{"compound": "missing oxygen atom in the amorphous SnO2 network", "system": "averaged over sites", "method": "DD-PBE0", "remark": "a learned potential made the glass; not checked against measurements", "lowest single-hop barrier (charge +2, the vacancy moves) [eV]": 0.79}
{"compound": "SiO2 on Si0.75Ge0.25(001) strained to Si", "system": "Si atom (bonded to 3 Si at 2.38 to 2.41 Å; 0.0 Å from the defect's centre; 0.5 Å into the Si0.75Ge0.25 from the interface) at a Si dangling bond (backed by three Si) (charge -1; 0.5 Å into the Si0.75Ge0.25 from the interface) in a stack", "method": "r2SCAN ΔSCF on HSE06 geometries", "remark": "atoms' shifts narrowly missed their lab check; one small model of the interface; the alloy is an ordered stand-in; the frozen core made Si's shifts 12% too large in test molecules", "core-level Si 2p binding-energy shift (relative to the mean line inside the Si0.75Ge0.25 without the defect) [eV]": -1.36}
{"compound": "interstitial Mn atom in OSG (SiCOH) with two methyl groups per three Si atoms", "system": "q = 0, mean over supercells", "method": "r²SCAN", "remark": "not checked against measurements; the glass is a bond-switching model", "barrier to migrate 10 Å from its lowest site [eV]": 2.17}
{"compound": "bond-breaking step CH3CH2OH* → CH3CH2O* + hydrogen adatom on ruthenium (0001) with a preadsorbed CH3 density of 5.9 nm⁻²", "system": "simulation cell of 1.02 nm² in the surface plane", "method": "optB88-vdW//rev-vdW-DF2", "remark": "not checked against measurements", "reaction energy (each species adsorbed separately) [eV]": -0.75}
{"compound": "monoclinic ZrO2", "space_group": "P21/c", "system": "Cl on O's site next to interstitial H, charge -1, at a 3-fold site of O, C1 symmetry, local vibrational mode: the highest of 3", "method": "r²SCAN", "harmonic wavenumber [cm-1]": 1543, "harmonic wavenumber (72-site cell, one k-point) [cm-1]": 1533, "harmonic wavenumber (D in place of the defect's H) [cm-1]": 1102}
{"compound": "a shorted capacitor of polar (Pca21) HfO2 (001) between W(110) electrodes", "system": "8 cation planes thick, bcc W strained to fit the film, abrupt single-domain model, polarization counted from cubic fluorite, with 1/2 O removed and 1/2 N added for each outermost cation at its top interface, polarized away from the top interface", "method": "LDA on r2SCAN+rVV10 geometries", "remark": "not checked against measurements; includes any change in the interface's reconstruction", "energy change from the stoichiometric interface (relative to O2 and N2 at 0 K, uncorrected) [eV per O replaced]": 1.98}
{"compound": "Ba-doped Sr5Ti4O13 (Ruddlesden-Popper phase, 1 Sr replaced per 2 formula units)", "system": "stress-free, space group C2, the ideal Ruddlesden-Popper cell's axes a ≤ b, single domain at 0 K and fixed strain", "method": "LDA", "remark": "the same calculation in r2SCAN+rVV10 missed its lab check; a very soft mode makes the permittivity uncertain along one axis; functionals disagree over twofold along one direction; functionals disagree on whether it's polar", "mean static permittivity": 305, "static permittivity along a": 422, "static permittivity along b": 447, "static permittivity along c": 45.8}
{"compound": "a parallel bilayer of BN sliding from Ab Bc to Ab Ca stacking", "system": "at +2% biaxial strain, sites lettered from the bottom, anions in capitals", "method": "optB86b-vdW", "remark": "not checked against measurements; this method probably binds layers somewhat too strongly", "interlayer binding energy [meV/Å²]": 23.66, "sliding barrier [meV per unit cell]": 4.84, "sliding barrier per area [meV/Å²]": 0.852}
{"compound": "wurtzite AlN", "system": "vacancy–Be complex (V_{N}–Be_{Al}), spin-polarized, total moment 0 μB at charge state 0 and 1 μB at charge state -1", "method": "r²SCAN", "remark": "such barriers missed their lab check, and real ones can be far lower", "classical capture barrier from the configuration-coordinate curves (electron capture at charge 0) [eV]": 0.04, "Marcus capture barrier (electron capture at charge 0) [eV]": 0.04}
{"compound": "the second intermediate in the aqueous cleavage of the Si-Si bond of Si(OH)3-SiF3 (a cluster model of silicon) by F⁻", "system": "3 further explicit waters, etchant at 1 mol/L, associative path; at this point: with the bond broken and a new group on the center", "method": "B3LYP-D4/C-PCM", "Si-Si distance (bond to the leaving group) [Å]": 4.927, "Si-F distance (new bond) [Å]": 1.610, "angle between the new bond and the bond to the leaving group [degrees]": 145}
{"compound": "SiMe3Cl adsorbed on bare GaSb(110)", "system": "coverage 0.63 per nm², intact", "method": "r2SCAN+rVV10", "shortest bond from adsorbate Cl to surface Ga [Å]": 2.72, "largest change in Si-Cl bond length on adsorption [Å]": 0.048}
{"compound": "gaseous GaMeI2", "system": "name: diiodo(methyl)gallium", "method": "G0W0@ωB97X-D3(BJ)//ωB97X-D3(BJ)", "remark": "not checked against measurements", "binding energy of occupied level 2 (counted from the highest, with levels of like energy grouped) [eV]": 9.8, "binding energy of occupied level 3 (counted from the highest, with levels of like energy grouped) [eV]": 9.8, "binding energy of occupied level 4 (counted from the highest, with levels of like energy grouped) [eV]": 10.4, "binding energy of occupied level 5 (counted from the highest, with levels of like energy grouped) [eV]": 11.1, "binding energy of occupied level 6 (counted from the highest, with levels of like energy grouped) [eV]": 11.4, "binding energy of occupied level 7 (counted from the highest, with levels of like energy grouped) [eV]": 14.5}
{"compound": "amorphous In-Zn oxide (In:Zn = 1:2)", "system": "O atom (neighbours Zn at 1.94 Å (which has 4 O), In at 2.06 Å (5 O), In at 2.10 Å (6 O)), defect-free, quenched sample 2, 1 eV broadening, energy scale calibrated to ZnO's measured peak", "method": "r2SCAN with half a core hole", "remark": "not checked against measurements; a learned potential made the glass", "peak cross-section of the O K-edge absorption (1st of 2 peaks) [Mb]": 0.88, "peak cross-section of the O K-edge absorption (2nd of 2 peaks) [Mb]": 1.01}
{"compound": "Si dangling bond (backed by two C and one N) with added OH near the interface of nitrided SiO2 on 4H-SiC(11-20)", "system": "distance 0.7 Å from interface 2 into 4H-SiC", "method": "r²SCAN", "remark": "one site in one model; the site was built around H, so may be tight; a lower structure may be missing; its depth differs with its charge; not checked against measurements", "passivation reaction energy (negative if exothermic) exchanging atoms with O2 molecules and H2 molecules (Fermi level at mid-gap of 4H-SiC) [eV]": -5.05, "passivation reaction energy (negative if exothermic) from H2O, releasing 1/2 H2 (Fermi level at mid-gap of 4H-SiC) [eV]": -2.56}
{"compound": "interstitial B near the interface of SiO2 on Si(001) (model 2)", "system": "0.6 Å into the Si from interface 1, bonded to 2 O + 1 Si at charge +1, bonded to 2 O + 1 Si at charge -1", "method": "r²SCAN", "remark": "one site in one model; one charge is only metastable; includes a wider rearrangement of the stack; not converged with the cell's size; the same calculation in HSE06 missed its lab check", "transition level above valence band of Si (0/-1) [eV]": 0.91}
{"compound": "anatase (TiO2)", "system": "Mg at the Ti position, spin-polarized, total moment 1 μB at charge state +1 and 0 μB at charge state 0", "method": "HSE", "remark": "the same atoms are lower as another defect; such energies were too low in their lab check", "vertical emission energy if radiative (electron capture at charge +1) [eV]": 1.29}